Calculated properties

Calculations on the reaction Ir(MeCp)(chd)* + O* → Ir(cyclo[C(CH2)CHCHCHCH])(chd)* + OH* on Ir(111) (chd: 1,3-cyclohexadiene) with r2SCAN+rVV10//rev-vdW-DF2 (remark: the same calculation in rev-vdW-DF2 missed its lab check) yield a reaction barrier referenced to the separately adsorbed reactants of 1.07 eV.
With optB88-vdW//rev-vdW-DF2, we obtain for the elementary step CH3C(O)CHC(CH2)O* + O* → CH2C(O)CHC(CH2)O* + OH* on Mo(321) (remark: the same calculation in rev-vdW-DF2 missed its lab check) a reaction barrier referenced to the separately adsorbed reactants of 1.44 eV.
Calculations on the elementary step CH2CHCHCH2* + O* → CH2CHCCH2* + OH* on Ru(10-15) with r2SCAN+rVV10//rev-vdW-DF2 (remark: the same calculation in rev-vdW-DF2 missed its lab check) yield a reaction barrier referenced to the separately adsorbed reactants of 2.11 eV.
With optB88-vdW//rev-vdW-DF2, we obtain for conversion of surface-bound cyclo[CCH(O)CH2CH2CCHCH2CH] to cyclo[CCH(O)CH2CH2CCHCHCH] by O adatoms, with OH* as co-product, on Rh(111) (remark: the same calculation in rev-vdW-DF2 missed its lab check) a reaction barrier referenced to the separately adsorbed reactants of 1.39 eV.
Calculations on the reaction Ti(N(CH3)2)3(Cp)* + H* → Ti(N(CH3)2)2(Cp)* + HN(CH3)2* on Si-terminated C54-TiSi2(111) with optB88-vdW//rev-vdW-DF2 (remark: the same calculation in rev-vdW-DF2 missed its lab check; the saddle is only one stage's, and another may be higher; DFT didn't follow the whole path) yield a reaction barrier referenced to the separately adsorbed reactants of 0.86 eV.